When AlTaHf2C4 [#47] is calculated with DFT (PBEsol) (remark: without LO-TO splitting), the top optical phonon is 724 cm⁻¹.

When BiPO4 [#63] is calculated with DFT (PBEsol), the calculated smallest direct gap is 4.068 eV.